Ru(0001)–amorphous SiO₂–Ru(0001) junction with O added at an areal density of 1.1 nm⁻², O atom (bonded to 1 Si at 1.66 Å, 1 Al at 1.88 Å and 1 Ru at 2.20 Å; bonded to the added Al; 1.6 Å into the amorphous SiO2 from the electrode's outer plane) at Al on Ru's site (in the electrode's outer plane) in a stack by DFT (r2SCAN) (remark: one small model of the interface) -> Bader charge of O (ground state) -1.60 e, gain of electrons on the atom with a core hole (in the bands within about 1 eV of the Fermi level) -0.03
the gas-phase protolysis RhF6 + HCl → RhClF5 + HF by ωB97M-V//ωB97X-D3(BJ) (remark: this method missed its lab check on activation energies; DFT didn't confirm the whole path) -> transition-state enthalpy at 298 K (relative to the separated reactants, quartet path, step 2 of 2) -43.2 kJ/mol